First-principles data

Within DFT (r2SCAN), hexagonal YPt2Sn (P6_3/mmc) is found to have a highest phonon frequency ω_max of 193 cm^-1, a ⟨ω_ph⟩ of 116 cm^-1, a Debye temperature from the mean lattice vibrational frequency of 223 K, a width of the largest phonon bandgap of 16 cm^-1, an E_ZPE of 21.6 meV atom⁻¹ and a specific heat at constant volume at 298 K of 0.162 J/g·K.
monoclinic ZnBe2Se3 (Cc) was studied in DFT (r2SCAN), where its highest phonon frequency ω_max equals 549 cm^-1, its maximum ω_LO(Γ) equals 541 cm^-1, its ⟨ω_ph⟩ equals 263 cm^-1, its Debye temperature from the mean lattice vibrational frequency equals 505 K, its width of the largest phonon bandgap equals 177 cm^-1 and its E_ZPE equals 48.9 meV atom⁻¹.
Within DFT (r2SCAN), orthorhombic Cu3Sn (Cmcm) is found to have a highest phonon frequency ω_max of 219 cm^-1, a ⟨ω_ph⟩ of 132 cm^-1, a Debye temperature from the mean lattice vibrational frequency of 254 K, a width of the largest phonon bandgap of 0 cm^-1, an E_ZPE of 24.6 meV atom⁻¹ and a specific heat at constant volume at 298 K of 0.311 J/g·K.
tetragonal CuAlGeSe4 (I-4) was studied in DFT (r2SCAN), where its highest phonon frequency ω_max equals 375 cm^-1, its maximum ω_LO(Γ) equals 374 cm^-1, its ⟨ω_ph⟩ equals 175 cm^-1, its Debye temperature from the mean lattice vibrational frequency equals 335 K, its width of the largest phonon bandgap equals 48 cm^-1 and its E_ZPE equals 32.5 meV atom⁻¹.
Within DFT (r2SCAN), Hf6Co23 (Fm-3m) is found to have a highest phonon frequency ω_max of 329 cm^-1, a ⟨ω_ph⟩ of 193 cm^-1, a Debye temperature from the mean lattice vibrational frequency of 370 K, a width of the largest phonon bandgap of 6 cm^-1, an E_ZPE of 35.9 meV atom⁻¹ and a specific heat at constant volume at 298 K of 0.275 J/g·K.
Within DFT (r2SCAN), Cu2InGaSe4 (I-42m) (remark: may be too low, without LO-TO splitting) is found to have a highest phonon frequency ω_max of 263 cm^-1.
Within DFT (r2SCAN), orthorhombic BaSr2F8 (Immm) (remark: has imaginary modes; may be too low, without LO-TO splitting) is found to have a highest phonon frequency ω_max of 402 cm^-1.
Within r²SCAN+U, trigonal BiFePtO6 (P-31c) (remark: may be too low, without LO-TO splitting) is found to have a highest phonon frequency ω_max of 614 cm^-1.
Within DFT (r2SCAN), YFe4Ge2 (P42/mnm) is found to have a highest phonon frequency ω_max of 303 cm^-1, a ⟨ω_ph⟩ of 179 cm^-1, a Debye temperature from the mean lattice vibrational frequency of 343 K, a width of the largest phonon bandgap of 0 cm^-1, an E_ZPE of 33.2 meV atom⁻¹ and a specific heat at constant volume at 298 K of 0.356 J/g·K.
Within DFT (r2SCAN), tetragonal Rb3PdH5 (P4/mbm) is found to have a highest phonon frequency ω_max of 1894 cm^-1, a ⟨ω_ph⟩ of 530 cm^-1, a Debye temperature from the mean lattice vibrational frequency of 1017 K, a width of the largest phonon bandgap of 739 cm^-1, an E_ZPE of 98.6 meV atom⁻¹ and a specific heat at constant volume at 298 K of 0.400 J/g·K.
Within DFT (r2SCAN), tetragonal MgAs2O4 (P4_2/mbc) is found to have a highest phonon frequency ω_max of 853 cm^-1, a ⟨ω_ph⟩ of 368 cm^-1, a Debye temperature from the mean lattice vibrational frequency of 706 K, a width of the largest phonon bandgap of 56 cm^-1, an E_ZPE of 68.4 meV atom⁻¹ and a specific heat at constant volume at 298 K of 0.553 J/g·K.
rhombohedral cesium cadmium nitrite (CsCd(NO2)3) (R3) was studied in DFT (r2SCAN), where its highest phonon frequency ω_max equals 1401 cm^-1, its maximum ω_LO(Γ) equals 1400 cm^-1, its ⟨ω_ph⟩ equals 440 cm^-1, its Debye temperature from the mean lattice vibrational frequency equals 845 K, its width of the largest phonon bandgap equals 448 cm^-1 and its E_ZPE equals 81.9 meV atom⁻¹.